Simulation summary

- F5MnYb in C2/c: r2SCAN+U volume per atom 15.0 Å³ per atom
- Ga4Ge3PdSr2 in P-4m2: r²SCAN volume per atom 21.1 Å³ per atom
- Zr2Ni3RhSi4 in P-4m2: r²SCAN volume per atom 13.9 Å³ per atom
- CdO4Rb2Th in P2/m: r²SCAN volume per atom 18.0 Å³ per atom
- BaGe2NiRu in I-4m2: r²SCAN volume per atom 20.8 Å³ per atom
- Cs2Au2Tl2O in C2/m: r²SCAN volume per atom 30.1 Å³ per atom
- C16H12F3N3O3S in P-1: r2SCAN+rVV10 volume per atom 9.8 Å³ per atom
- ordered Hf0.25Ti0.75Ga in Pmma: r²SCAN volume per atom 16.2 Å³ per atom
- V3Zn4 in P21/m: r²SCAN volume per atom 13.9 Å³ per atom
- LaPSeY in R3m: r2SCAN+rVV10 volume per atom 25.4 Å³ per atom
- C7H20ClO2PSi2 in P-1: r2SCAN+rVV10 volume per atom 9.7 Å³ per atom
- Pt11W3 in Amm2: r²SCAN volume per atom 15.2 Å³ per atom